| compound | system | theory | remark | core-level Hf 4f7/2 binding energy (from the vacuum level of the adsorbate-free surface, calibrated to one measured line) [eV] |
|---|---|---|---|---|
| amorphous HfO2 with 6.7 F per nm² | surface Hf atom (bonded to 2 O and 5 F; 1.9 Å below the adsorbate-free surface's top heavy atom) beside intact adsorbed HfCl4, coverage 0.84 per nm² | HSE06 ΔSCF on r2SCAN+rVV10 geometries | its lab check passed, but had no case like this; one small patch, and a learned potential made the glass; the surface is metastable, as it has a lower form; its calibration, in a metal, may not carry over; a bond of the surface opens; less sure for a transition metal in a compound | 23.59 |